Calculated properties

Within hybrid DFT (HSE06), Ag$_2$CdZn$_3$Ga$_2$S$_8$ [P1, #1] (-3% [010] uniaxial strain) is found to have a theoretical bandgap energy of 2.7 eV.
Zn$_4$N [Pm$\bar{3}$m, #221] was studied in DFT-PBEsol, where its formation enthalpy equals 0.4 eV per atom.
Au2In2Sb [P-3m1] was studied in PET-OMAD-S (machine-learned potential), where its atomic volume equals 23 Å3/atom.
Au$_2$CdGeSe$_2$Te$_2$ [Fmm2, #42] was studied in OFR2, where its electronic density of states near the Fermi level (within about 0.2 eV) equals 0.105 states/eV per atom.